DFT results

Crystal; Symmetry; Functional; Shear modulus μ [GPa]; Modulus of elasticity in tension [GPa]
monoclinic TiV₆O₁₇; C2/m, monoclinic; r2SCAN+D4; 25; 61
orthorhombic Gd₂TiO₅; -; r²SCAN; 66; 172
monoclinic Al₃BS₆; Pc, monoclinic; r²SCAN; 30; 73
hexagonal Ni₆GeSiB; P6̄, hexagonal; r²SCAN; 81; 216
cubic K₃AuO; Pm3̄m, cubic; r²SCAN; 13; 33
cubic LiMgIrSn; F4̄3m, cubic; r2SCAN+rVV10; 52; 136
orthorhombic Ge₄S₅; Cmcm, orthorhombic; r2SCAN+D4; 16; 38
triclinic BaPbHf₂(BO₃)₄; P1̄, triclinic; r²SCAN; 45; 119